Simulation summary

Formula & Symmetry & Case & Theory & Remark & Result \\
\hline
kesterite Cu2ZnSnSe4 & I-4 & P substituting for Sn, 1 in 4 & OFR2 & - & computed highest occupied to lowest unoccupied eigenvalue gap 0.000 eV \\
Ga8N5P3 & P3m1 & Se substituting for N (site 1 of 5), 1 in 15 & HSE06 & - & computed highest occupied to lowest unoccupied eigenvalue gap 0.000 eV \\
Cd5Se3Te2 & Cm, #8 & As_{Te} center (site 1 of 2), 1 in 6 & HSE06 & - & computed highest occupied to lowest unoccupied eigenvalue gap 0.000 eV \\
KNaPdS2 & Cmc2_1, #36 & V_{Pd}^× center, 50-atom cell & r²SCAN+D3(BJ) & - & computed highest occupied to lowest unoccupied eigenvalue gap 0.000 eV \\
WSSe & Pmma, #51 & V_{W}^× center (next to 4 S and 2 Se), 24-atom cell & GFN1-xTB (tight binding) & doubtful: it relaxed to a cell whose proportions differ from the given one's by over 8% & computed highest occupied to lowest unoccupied eigenvalue gap 0.000 eV \\
Hg3Zn5SSe7 & Pm & - & LDA & - & computed highest occupied to lowest unoccupied eigenvalue gap 0.058 eV \\
Ga3BP4 & P-4m2, #115 & Sn_{Ga} center (site 2 of 2), 1 in 12 & RS-DDH & - & computed highest occupied to lowest unoccupied eigenvalue gap 0.000 eV \\
BeAs2 & C2/c, #15 & Li_{Be} center (site 1 of 2), 12.5% Li & PBEsol & - & computed highest occupied to lowest unoccupied eigenvalue gap 0.000 eV \\
Cd2Hg3Zn2Te7 & Cm, #8 & V_{Zn}^× center (site 1 of 2), 42-atom cell & vdW-DF3-opt1 & - & computed highest occupied to lowest unoccupied eigenvalue gap 0.000 eV \\
PbSn2Te3 & Immm, #71 & V_{Pb}^× center, 30-atom cell & PBEsol & - & computed highest occupied to lowest unoccupied eigenvalue gap 0.000 eV \\
Pb2SSe & Pm, #6 & Br_{S} center (site 2 of 3), 1 in 6 & optB88-vdW & - & computed highest occupied to lowest unoccupied eigenvalue gap 0.000 eV \\
M-type yttrium orthotantalate & - & Sc_{Ta} center, 1 in 4 & DD-RSH-CAM & - & computed highest occupied to lowest unoccupied eigenvalue gap 3.670 eV; net spin magnetisation per cell 2 μ_B; maximum site-projected spin moment 0.745 μ_B \\